Simulation summary

formula, symmetry, method, C33 [GPa], C44 [GPa], Poisson's ratio νH in the Hill approximation, longitudinal acoustic velocity (polycrystalline average) [km s⁻¹], "speed of sound (shear waves, polycrystal) [km s⁻¹]", θD from elastic constants [K]
Ca5PdCu4, P4/mmm, PBEsol, 69.16, 25.07, 0.287, 4.133, 2.259, 270.8